First-principles data

NiPtZn$_3$ (C2/c, no. 15), (001) face, 4.3 Å film by vdW-DF-cx (remark: doubtful: it includes the strain energy of another functional's geometry) → surface energy 1.94 J/m2
As$_2$SSe$_2$ (C2/m, no. 12), silicon substitutional on arsenic (Si$_{\mathrm{As}}$) (6-fold site), 1 in 12 by optB88-vdW (remark: doubtful: it includes the strain energy of another functional's geometry) → substitution energy -0.33 eV
DyAl (Pm-3m), (110) surface, 5.0 Å film by BEEF-vdW → work function 3.13 eV
Al$_4$Pt$_3$Rh (R3, no. 146), neutral antisite rhodium on the platinum sublattice (Rh$_{\mathrm{Pt}}$), 32-atom cell by MS-B86bl → density of states within about 0.4 eV of the Fermi level 0.433 states/eV per atom